[rev-vdW-DF2] Br₂Pb₂S (space group R3̄m, No. 166): hole mass (harmonic mean over directions) = 0.472 m_e, shear modulus (Hill average) = 11.45 GPa, Young's modulus (Hill average) = 29.38 GPa, elastic constant C11 = 47.95 GPa, elastic constant C12 = 15.05 GPa
[r2SCAN+D3(BJ)-ATM] C₆H₅NO₃ (space group P2₁/m, No. 11), at 2 gigapascals: hole mass (harmonic mean over directions) = 1.952 m_e
[PBEsol+D3(BJ)-ATM] Bi₂ClLaO₄ (space group P4/mmm, No. 123) (remark: doubtful): hole mass (harmonic mean over directions) = 0.952 m_e
[rVV10] C6H8N10O10 (space group P-1), +1% biaxial strain in the (001) plane, other dimensions held (remark: doubtful): hole mass (harmonic mean over directions) = 2.794 m_e